Calculated properties

Ga6Co3RuFe2 (space group C2/m) was studied in DFT-r2SCAN (remark: doubtful: the cell and its end members may not have kept one structure), where its energy of mixing from FeCoGa2 and RuCoGa2 in the P4/mmm structure equals 0.068 meV/atom.